Simulation summary

formula & system & functional & total energy per atom referenced to zero strain [meV/atom] & shear stress τ [GPa] \\
\hline
cubic gallium monoarsenide & +1.5% shear, axes [110] and [001] & GFN1-xTB (tight binding) & 0.591 & 0.532 \\